Simulation summary

r2SCAN-D4//ωB97X-D3(BJ) gives an intermediate of the gas-phase ligand exchange ScCp2Cl + BH3 → ScHCp2 + BH2Cl (singlet, with both the old and the new bonds) (remark: not checked against measurements) a H(298 K) − ΣH(free reactants, 298 K) of -117.1 kJ mol⁻¹.
r2SCAN-D4//ωB97X-D3(BJ) gives an intermediate of the gas-phase ligand exchange Rh(CH2CHCHCH2)Cp + AlH3 → RhH(CH2CHCHCH2) + AlH2Cp (singlet, with both the old and the new bonds) (remark: not checked against measurements) a H(298 K) − ΣH(free reactants, 298 K) of -94.6 kJ mol⁻¹.
r2SCAN-D4//ωB97X-D3(BJ) predicts that the reactant complex of the gas-phase ligand exchange GaF3 + Al(CH3)2Cl → GaClF2 + Al(CH3)2F (singlet) (remark: not checked against measurements) has a H(298 K) − ΣH(free reactants, 298 K) of -185.2 kJ mol⁻¹.
ωB97M-V//ωB97X-D3(BJ) predicts that the reactant complex of the gas-phase abstraction Ru(C2H5)Cp(CO)2 + OH → Ru(C2H4)Cp(CO)2 + H2O (doublet) (remark: not checked against measurements) has a H(298 K) − ΣH(free reactants, 298 K) of -11.3 kJ mol⁻¹.